* amorphous form of InGaZnO$_4$, In atom (bonded to 6 O; 3.65 Å from the defect) at an O vacancy (charge 0; the missing O was bonded to 1 In, 2 Ga and 1 Zn; nearest metals Ga at 1.5 Å, Ga at 1.7 Å, Zn at 2.2 Å, In at 2.4 Å and Ga at 3.5 Å): r²SCAN (remark: not checked against measurements; a learned potential made the glass; with the core hole its sign may differ) In 1s BE shift (initial state only) vs. mean In BE of the defect-free film -0.14 eV, defect-induced initial-state shift in the In 1s binding energy of the same atom -0.03 eV